Computed values

Calculations on Ti2MnO6 in No. 58 with derived from displacements and Berry phases for the dielectric response (r2SCAN) yield a lowest polar phonon frequency of 121 cm-1.
Calculations on Hf18MgLi5N24 in No. 164 with r²SCAN yield a B0 of 256 GPa.
With r²SCAN, we obtain for orthorhombic GaLaO3 a phonon thermal conductivity κph in the direction where it is highest, from the Boltzmann equation with r2SCAN at 600 K of 2.90 W m-1 K-1.
Calculations on ZrOS in P213 with r2SCAN+rVV10 yield a density of 4.98 g/cm^3, a formation energy with respect to competing phases of -46 meV/atom and a crystal binding energy relative to isolated atoms of 6.81 eV atom⁻¹. Experimentally, it has a density of 4.87 g/cm³ (cubic).
Calculations on PbMnVO5 in Pbam (temperature: 300) with r²SCAN yield a 4ph scattering rate Γ_4ph normalised by the total rate for heat-carrying modes at 300 K (BTE with r2SCAN force constants) of 10.7 % and a phonon mean free path at 50% cumulative lattice thermal conductivity at 300 K (BTE, r2SCAN) of 12.2 nm.
Calculations on AlY3N2 in No. 194 with r²SCAN yield a current spin polarisation (positive for majority spin) of 0.00 %, a minimum plasma frequency over all directions of 1.20 eV, a maximum directional plasma frequency ωp,max of 4.40 eV, an electron mean free path–resistivity product λρ_0 of 19.6 10⁻¹⁶ Ω m², a best-axis ρλ product of 13.8 10⁻¹⁶ Ω m² and a ρ × λ (worst-case axis) of 132.8 10⁻¹⁶ Ω m².
With HSE06, we obtain for V6ZnMg8O24 in No. 82 a theoretical minimum vertical gap between the valence and conduction bands of 4.88 eV, a density of 3.54 g/cm^3 and a formation energy with respect to competing phases of 15 meV/atom.
With r²SCAN, we obtain for the (100) surface of GaSiSb in P41212 (remark: may be polar) a γ_surf of 0.83 J/m2.
Calculations on BiIn2Li2Sb in No. 129 with r2SCAN+rVV10 yield a magnetic moment per atom of 0.00 Bohr magnetons per atom.
Calculations on Al2Ga4P4S3 in No. 44 with r2SCANh yield a static dielectric constant κ of 9.2.
Calculations on Ni7O8 in No. 12 with r2SCAN+U yield a B0 of 183 GPa.
With r2SCAN+rVV10, we obtain for Bi2O2ICl in No. 129 an atomic volume of 21.5 A^3/atom.
Calculations on Ni5Ba6O15 in No. 155 (temperature: 300) with Boltzmann equation in r2SCAN+U yield a mode-averaged phonon linewidth normalized by frequency at 300 K in r2SCAN with a Hubbard U correction of 6.4 % and a κC/(κP + κC) at T = 300 K (r2SCAN+U phonon BTE) of 22.90 %.
With Boltzmann equation in PET-MAD, on a structure that the potential relaxed and DFT didn't, we obtain for CuLa2O4 in No. 139 (temperature: 300) a coherence (tunnelling) conductivity normalised to total κL at 300 K (BTE, MLIP force constants) of 7.74 %, a four-phonon scattering rate normalized to the total rate for heat-carrying phonons at 300 K (BTE with MLP force constants) of 8.1 %, a thermal-conductivity-weighted median phonon mean free path at 300 K from the BTE with a machine-learning interatomic potential of 6.4 nm, a κL along a at 300 K (MLIP, BTE) of 5.61 W m-1 K-1, a lattice contribution to the thermal conductivity along b at 300 K (Boltzmann transport, ML interatomic potential) of 5.61 W m-1 K-1 and a c-axis κ_lat at 300 K from Boltzmann transport with a machine-learned force field of 2.53 W m-1 K-1.
Calculations on CuBaO2 in No. 152 with r2SCAN+U with independent particles and r2SCAN+U's gap, where absorption reaches 1 per μm yield an absorption onset (α = 1 μm⁻¹) of 0.84 eV.
Calculations on CoS in No. 160 with r²SCAN yield a heat of formation of -0.37 eV atom⁻¹. Experiment gives CoS (P63/mmc) a formation enthalpy of -20.2 kcal/mol, or -0.438 eV/atom (298 K).